PW91 run on Co2CuAg in P3m1, no. 156 finished: density of states within about 0.2 eV of the Fermi level = 0.579 states/eV per atom, largest spin moment on one atom = 1.753 μB
LDA run on B11 TiCu (remark: without LO-TO splitting) finished: highest zone-center phonon frequency = 318 cm⁻¹
PBEsol run on Hf3TiO8 in P-4m2, no. 115 finished: lattice constant a = 3.526 Å, lattice constant c = 10.26 Å, density = 9.262 g/cm³, mean distance to the nearest neighbour = 2.031 Å
PBEsol run on LiZn3B in P6/mmm, at 12 GPa (remark: doubtful) finished: density of states within about 0.2 eV of the Fermi level = 0.220 states/eV per atom